r²SCAN+rVV10 gives a surface Ga atom (bonded to 4 O, and to O of the adsorbate; 1.9 Å below the adsorbate-free surface's top heavy atom) beside reacted atomic O (turned into HO2 (with OH from the slab, on Ga)) on hydroxylated (010) surface of β-Ga2O3 with OH densities of 5.8 nm⁻² (terminal) and 5.8 nm⁻² (bridging) (θ = 0.73 nm⁻²) (remark: other products may be lower) a d_min(Ga–O) of 1.87 Å, a maximum bond distance r_max(Ga–O) of 2.02 Å and an interatomic distance of the Ga-O bond (substrate to adsorbate) of 1.88 Å.